Computed values

According to r²SCAN, the interstitial O-O pair in copper (Fm-3m) (108-site supercell, O–O distance 4.30 Å, no shared host neighbors, each O coordinated by 6 Cu) (remark: not checked against measurements) has an Eb (positive if bound) of 0.027 eV.
At the RPBE on r2SCAN+rVV10 geometries level, single Pt atom on freestanding graphene with an alternating N/O-substituted divacancy of 4 rim atoms (remark: the same calculation in r2SCAN+rVV10 missed its lab check) shows an E_bind at the most favourable binding site, free-atom reference, positive when bound of 1.60 eV, a ΔETS for atom permeation, referenced to the gas-phase atom of -1.03 eV, an energy change from an adatom on the pristine sheet to the most stable site of -0.51 eV and an ETS for penetration vs. adatom on the pristine sheet of 0.06 eV.
According to rev-vdW-DF2 on r2SCAN+rVV10 geometries, one Hf atom on free-standing monolayer h-BN with a four-atom hole (one N and its three neighbours) (remark: the same calculation in r2SCAN+rVV10 missed its lab check) has an E_bind at the most favourable binding site, free-atom reference, positive when bound of 13.22 eV and an energy change from an adatom on the pristine sheet to the most stable site of -12.44 eV.
At the RPBE on rescaled r2SCAN geometries level, the Mo-N pair (Mo on Al's site and interstitial N) in Al (Fm-3m) (108-site supercell, 2.12 Å apart, sharing no host neighbours, N beside 3 Al) (remark: not checked against measurements; takes r2SCAN's k-mesh correction, which is too large for this functional; the interaction reaches far, so further shells and periodic images may matter) shows an Eb (positive if bound) of -0.689 eV.
At the rev-vdW-DF2 on r2SCAN+rVV10 geometries level, isolated Pt atom on substrate-free 1T-TiS2 single layer with a cross-layer S vacancy pair on nearest-neighbour top and bottom sites (remark: the same calculation in r2SCAN+rVV10 missed its lab check; the empty opening is metastable) shows an E_bind at the most favourable binding site, free-atom reference, positive when bound of 5.64 eV, a ΔETS for atom permeation, referenced to the gas-phase atom of -4.82 eV, an energy change from an adatom on the pristine sheet to the most stable site of -0.98 eV and an ETS for penetration vs. adatom on the pristine sheet of -0.16 eV.
At the r2SCAN+rVV10 level, isolated In atom on defective free-standing ML 1T-PtS2 (one V_S, upper S sublayer) (remark: this method missed its lab check) shows an E_bind at the most favourable binding site, free-atom reference, positive when bound of 2.87 eV, a ΔETS for atom permeation, referenced to the gas-phase atom of -0.68 eV, an energy at the most stable site relative to bulk In of -0.23 eV, an energy relative to bulk In at the transition state for passing through of 1.97 eV, an energy change from an adatom on the pristine sheet to the most stable site of -0.85 eV and an ETS for penetration vs. adatom on the pristine sheet of 1.34 eV.
At the r²SCAN level, the Al-F complex (substitutional Al and off-center substitutional F on two Mo sites) in molybdenum (Im-3m) (108-atom host supercell) (remark: this method missed its lab check on indium's pairs in Cu and Ag; may include binding to the vacancy beside F) shows an E_bind for the most energetically favourable geometry found (positive if bound) of 0.236 eV.
According to rev-vdW-DF2 on r2SCAN+rVV10 geometries, single Sn atom on freestanding pristine monolayer 1H-MoSe2 (remark: the same calculation in r2SCAN+rVV10 missed its lab check) has an E_bind at the most favourable binding site, free-atom reference, positive when bound of 1.11 eV and a ΔETS for atom permeation, referenced to the gas-phase atom of 3.13 eV.
According to rev-vdW-DF2, single W atom on freestanding pristine monolayer 1H-NbS2 (remark: the same calculation in r2SCAN+rVV10 missed its lab check) has an E_bind at the most favourable binding site, free-atom reference, positive when bound of 7.39 eV, a ΔETS for atom permeation, referenced to the gas-phase atom of -5.04 eV, an energy at the most stable site relative to bulk W of 1.35 eV and an energy relative to bulk W at the transition state for passing through of 3.70 eV.
At the r2SCAN+rVV10 level, Ga single atom + V_Se(top) in free-standing GaSe monolayer (remark: this method missed its lab check; may not be converged) shows an E_bind at the most favourable binding site, free-atom reference, positive when bound of 2.67 eV, a ΔETS for atom permeation, referenced to the gas-phase atom of 0.35 eV, an energy at the most stable site relative to bulk Ga of 0.36 eV, an energy relative to bulk Ga at the transition state for passing through of 3.38 eV, an energy change from an adatom on the pristine sheet to the most stable site of -1.89 eV and an ETS for penetration vs. adatom on the pristine sheet of 1.13 eV.
At the RPBE on r2SCAN+rVV10 geometries level, single Ir atom on free-standing ML 1H-WS2 with an in-plane S divacancy, both vacancies in the top face at adjacent sites (remark: the same calculation in r2SCAN+rVV10 missed its lab check) shows an E_bind at the most favourable binding site, free-atom reference, positive when bound of 4.75 eV and an energy change from an adatom on the pristine sheet to the most stable site of -2.69 eV.
According to r2SCAN+rVV10, one Nb atom on free-standing graphene with a six-atom hole (one ring) whose 6 rim atoms are replaced by O (remark: this method missed its lab check) has an E_bind at the most favourable binding site, free-atom reference, positive when bound of 1.66 eV, an energy at the most stable site relative to bulk Nb of 5.10 eV and an energy change from an adatom on the pristine sheet to the most stable site of -0.42 eV.